Calculated properties

unsupported (010) nanosheet comprising 2 cationic layers of orthorhombic Pca21-HfO2, P ∥ c, 2 H2O(ads) per face, 26 Å² cell / LDA on r²SCAN+rVV10 geometries (remark: not checked against measurements; sensitive to the arrangement of H) / magnitude of the difference between its faces' vacuum levels 0.00 eV